DFT results

We ran Boltzmann equation in the hybrid HSE06 on NaP4N7 in C2/c (temperature: 300) and found that its average κ_L at 300 K (HSE06, BTE) is 18.72 W/(m·K), its min. principal κ_L (300 K, BTE, HSE06) is 10.89 W/(m·K), its ratio of maximum to minimum directional lattice thermal conductivity at 300 K from the Boltzmann transport equation with HSE06 is 2.64, its mean ratio of phonon linewidth to phonon frequency at 300 K from the Boltzmann equation with HSE06 force constants is 0.89 % and its HSE06 BTE fraction of phonon thermal conductivity arising from intermode tunneling at 300 K is 2.90 %.

When Bi2SrO4 in C2/m is calculated with Meep, on r2SCAN+rVV10 with the gap of HSE06, the wire-grid extinction ratio (ER) at λ = 193 nm is 52.9 dB and the WGP transmittance at 193 nm is 28 %.

When GaAgTe2 in I-42d is calculated with r2SCAN+rVV10, the lattice thermal conductivity along the a axis at 300 K from the Boltzmann transport equation with r2SCAN is 1.59 W/(m·K), the lattice thermal conductivity along the b axis at 300 K (BTE, r2SCAN) is 1.59 W/(m·K), the c-axis lattice thermal conductivity at 300 K from the Boltzmann transport equation with r2SCAN is 1.53 W/(m·K), the phonon mean free path at 50% cumulative lattice thermal conductivity at 300 K (BTE, r2SCAN) is 42.9 nm, the direction-averaged phonon thermal conductivity of the isotopically pure crystal at 300 K from the Boltzmann transport equation with r2SCAN is 1.58 W/(m·K) and the four-phonon (4ph) share of scattering among the phonons responsible for heat transport at 300 K from the Peierls–Boltzmann equation in r2SCAN is 26.6 %. In experiments on GaAgTe2 (I-42d), the thermal conductivity is 1 W/(m K) (chalcopyrite, 300 K).

When Sc5Sb4S in I4/m is calculated with DFT-r2SCAN, the formation enthalpy is -1.3 eV atom⁻¹.